First-principles data

With AM05, we obtain for Ag10 Au2 Bi1 In3 in #47 (remark: doubtful: it includes the strain energy of another functional's geometry) a formation energy of -0.03 eV per atom. Calculations on Ni3Cu7 in Cm with r2SCAN meta-GGA yield a formation energy of 0.04 eV per atom. With r2SCAN meta-GGA, we obtain for Bi2 K1 Nb1 Se6 in #12 (remark: doubtful: it includes the strain energy of another functional's geometry) a formation energy of -0.64 eV per atom. Calculations on Hf2 Ru1 Ti1 in #123 with WC (remark: doubtful: it includes the strain energy of another functional's geometry) yield a formation energy of -0.33 eV per atom. With r2SCAN meta-GGA, we obtain for AuPd2AgSn2 in P3m1 a formation energy of -0.20 eV per atom. Calculations on Ge3 S2 Sn1 Te2 in #166 with MACE-MPA-0 (machine-learned potential) yield a formation energy of -0.18 eV per atom. Calculations on Co1 Ni2 Si4 V2 in #156 with DFT (PBEsol) yield a formation energy of -0.26 eV per atom. With r2SCAN+rVV10, we obtain for Sn2Se3 (tin sesquiselenide) in #166 a formation energy of -0.43 eV per atom. With r2SCAN meta-GGA, we obtain for C3 Ca1 Hf9 Mg2 in #164 a formation energy of -0.25 eV per atom. With LDA+SOC, we obtain for Ba1 Rh2 Sn1 in #166 a formation energy of -0.42 eV per atom. With DFT-LDA, we obtain for Hf1 O1 Y3 in #221 a formation energy of -1.27 eV per atom. Calculations on NbAl3 (niobium trialuminide) in #221 with PET-OMAD-S (machine-learned potential) yield a formation energy of -0.25 eV per atom. As measured, NbAl3 (I4/mmm) has a formation enthalpy of -0.308 eV/atom (298 K).